First-principles data

crystal & symmetry & method & remark & magnetic moment per atom [μ_B/atom] \\
\hline
hexagonal dicobalt germanide & - & r2SCAN meta-GGA & - & 0.00 \\
Sr3In2P4 & Pnnm & r2SCAN+rVV10 & - & 0.00 \\
O$_{10}$Si$_3$SrY$_2$ & P$\bar{1}$, triclinic & r2SCAN+rVV10 & - & 0.00 \\
GeIKO$_6$ & P312, trigonal & HSE06 hybrid DFT & - & 0.00 \\
magnesium thioindate & Imma, orthorhombic & r2SCAN meta-GGA & - & 0.00 \\
MgHgZn2Te4 & I-42m & r2SCAN+rVV10 & - & 0.00 \\
CaGe$_2$Pd$_4$ & P4$_2$/mnm, tetragonal & r2SCAN meta-GGA & - & 0.00 \\
O$_{11}$P$_2$Te$_3$ & P2$_1$/c, monoclinic & r2SCANh & - & 0.00 \\
barium perchlorate & Fddd, orthorhombic & r2SCAN meta-GGA & - & 0.00 \\
GaGeTe$_3$ & P$\bar{3}$1m, trigonal & r2SCAN+rVV10 & - & 0.00 \\
Sc$_4$SeTe$_4$ & C2/m, monoclinic & r2SCAN+rVV10 & - & 0.00 \\
Nd2(CN2)3 & C2/m & r2SCAN+rVV10 & 4f moments left out & 0.00 \\
potassium thioarsenite & P2$_1$3, cubic & HSE06 hybrid DFT & - & 0.00 \\
MnSnTe$_4$Tl$_2$ & I$\bar{4}$2m, tetragonal & r2SCAN meta-GGA & - & 0.00 \\
stannite Cu$_2$GeHgS$_4$ & - & r2SCAN meta-GGA & - & 0.00 \\
Er3Tl & Pnma & r2SCAN meta-GGA & 4f moments left out & 0.47 \\